DFT results

In3BiTe4 (indium bismuth telluride) (space group Pmmn), Pb-on-In substitution (site 2 of 2), 1 out of 12 | rMS-RPBEl | density of states within about 0.4 eV of the Fermi level 0.444 states/eV per atom
Ca3Cu2Zn2Sb4 (calcium copper zinc antimonide) (space group P-3m1), neutral Cu vacancy defect, 44 atoms per supercell, pure elements as reference | HSE06 (remark: doubtful: it includes the strain energy of another functional's geometry) | defect formation energy 0.50 eV
Al4PAsSb2 (space group P3m1), (11-20) surface, 6.2 Å film | r²SCAN | electron affinity 4.42 eV
intermetallic FePt5 (space group C2/m), Ni-on-Pt substitution (site 2 of 3), 1 out of 40 | PBEsol (remark: doubtful) | substitution energy 0.11 eV
Ge1 N8 Si4 Sn1 (space group I-4) | HSE06 | lattice constant a 6.635 Å | lattice constant c 6.741 Å
intermetallic Mn3Pt2Ni5 (space group Pmmm) | PBEsol (remark: without LO-TO splitting) | top optical phonon 291 cm⁻¹
LaPdNiSb2 (lanthanum palladium nickel antimonide) (space group P4/nmm), (1 0 0) surface plane, slab thickness = 6.8 Å | LDA | work function 4.25 eV
HfTi2Te6 (hafnium titanium telluride), neutral Hf vacancy defect in a sheet, 36-atom simulation cell | HLE17 | work function 6.31 eV
Zr2Al3 (space group Fdd2) | PBEsol | density of states within about 0.4 eV of the Fermi level 0.590 states/eV per atom
Pt2Ag3 (space group R-3m), (10-11) surface, 9.6 Å film | r²SCAN+SOC | density of states within about 0.2 eV of the Fermi level 0.502 states/eV per atom
Zr5Sc3Si (space group Fmm2) | r²SCAN | density of states within about 0.4 eV of the Fermi level 1.178 states/eV per atom | energy of mixing from Sc8Si and Zr8Si in the I4/mmm structure 2.825 meV/atom
Pb5 S1 Se4 (space group I4/m) | HSE06 | mean electron mass 0.15 electron masses